Computed values

- gas-phase silylation reaction GeCl₄ + Si₂Cl₆ → GeCl₃SiCl₃ + SiCl₄: transition-state theory with Eckart tunneling on ωB97M-V//ωB97X-D3(BJ) (remark: not checked against measurements) log10 of the rate constant in cm³ molecule⁻¹ s⁻¹ (100 °C, high-pressure limit) -57.4, log10 of the rate constant in cm³ molecule⁻¹ s⁻¹ (200 °C, high-pressure limit) -48.5, log10 of the rate constant in cm³ molecule⁻¹ s⁻¹ (300 °C, high-pressure limit) -42.7, log10 of the rate constant in cm³ molecule⁻¹ s⁻¹ (400 °C, high-pressure limit) -38.5
- baddeleyite (ZrO₂), sulfur atom occupying an oxygen lattice site, charge +3, spin 1/2, on the O site with 3 Zr at a mean 2.09 Å, about C1 symmetry, nucleus: O with 4 Zr at 2.07 to 2.30 Å, 2.61 Å from the atom with the most spin: DD-PBE0 on HSE06 geometries (remark: this charge is never the stable one) isotropic ¹⁷O hyperfine coupling a -4.75 MHz, axial ¹⁷O hyperfine coupling b (A∥ = a + 2b) -2.65 MHz, quadrupole coupling eQVzz/h of ¹⁷O -1.31 MHz, net spin on the atom (in its Voronoi cell) 0.016 electrons
- amorphous indium-zinc oxide (1:2 In:Zn), Zn atom (bonded to 4 O; 3.98 Å from the defect) at interstitial H (charge -1; as H on metal; nearest metals Zn at 1.6 Å, Zn at 1.7 Å, In at 2.8 Å, Zn at 2.8 Å and Zn at 3.3 Å): HSE06 on r²SCAN geometries (remark: such values missed their lab check; a learned potential made the glass; usually not the lowest form at this charge) quadrupole coupling C_Q of ⁶⁷Zn -10.5 MHz
- (0001)-oriented β-Si₃N₄ with 6.0 NH₂ and 6.0 NH surface species per nm², band of the symmetric N-H stretch of weakly hydrogen-bonded NH2 bonded to Hf and Si (one mode per cell) at the reacting site before the step N-HfCl2(NH2)* + NH3 → N-HfCl(NH2)2* + HCl (earlier: HfCl4 binds at N-H and loses Cl as HCl, then NH3 replaces the grafted group's Cl with NH2, releasing HCl), lateral cell size 1.5 nm²: rev-vdW-DF2 mean length of the stretching bonds 1.022 Å